When BiSbTe3 (space group Cm) is calculated with PBE+D3(BJ), the formation energy per atom is -0.12 eV/atom. When ZrMoN2 (space group P-6m2) is calculated with PBE, the formation energy per atom is -0.91 eV/atom. When ZrTi2NiSi4 (space group Pm) is calculated with PBE, the formation energy per atom is -0.58 eV/atom. When Sr2SnTiO6 (space group Pmm2) is calculated with MACE-MPA-0 (machine-learned potential), the formation energy per atom is -2.81 eV/atom. When Ti3Co3Ge2Si (space group P-62m) is calculated with r2SCAN (remark: doubtful: it includes the strain energy of another functional's geometry), the formation energy per atom is -0.63 eV/atom. When Mg4AsI5 (space group P-62m) is calculated with SevenNet-l3i5 (machine-learned potential), the formation energy per atom is -0.92 eV/atom. We ran PBE+U on Sr3IrMnO7 (space group I4mm) and found that its formation energy per atom is -2.41 eV/atom. We ran PBE+U on Cr4CdSb3O12 (space group Im-3) and found that its formation energy per atom is -1.82 eV/atom. We ran PBE on rutile hafnium oxide (remark: doubtful: it includes the strain energy of another functional's geometry) and found that its formation energy per atom is -3.60 eV/atom. In the lab, HfO2 (phase not stated) shows a formation enthalpy of -271.5 kcal/mol (298 K). We ran PBE on chalcopyrite silver gallium selenide and found that its formation energy per atom is -0.46 eV/atom. Measurements on it find a formation enthalpy of -239.4 kJ/mol (298 K, EMF). When CaGa2P2 (space group P63/mmc) is calculated with PBE, the formation energy per atom is -0.69 eV/atom. We ran PBE on Mn2Co2N (space group Cmmm) and found that its formation energy per atom is -0.12 eV/atom. When Ta4GaTe4Se4 (space group F-43m) is calculated with PBEsol, the formation energy per atom is -0.59 eV/atom. When ordered Ga0.5Al0.5As0.5Sb0.5 (space group Pmm2) is calculated with optB88-vdW, the formation energy per atom is -0.32 eV/atom. When WTiSe2Te2 (space group P3m1) is calculated with PBE (remark: doubtful: it includes the strain energy of another functional's geometry), the formation energy per atom is -0.49 eV/atom. We ran LDA on MgSn2O4 (space group C2/m) and found that its formation energy per atom is -2.05 eV/atom.